First-principles data

With r2SCAN+rVV10, we obtain for the reaction O-H* + TiCp(NMe2)3 → O-Ti(C5H5)(NMe2)2* + HNMe2 (first ligand exchange) on hydroxylated α-Al2O3(0001) with 15.3 bridging OH per nm² (1.37 nm² surface cell) a net Hirshfeld charge on the reacting Ti centre at the saddle point of 0.89 e and a net Hirshfeld charge on the reacting N centre at the saddle point of -0.18 e.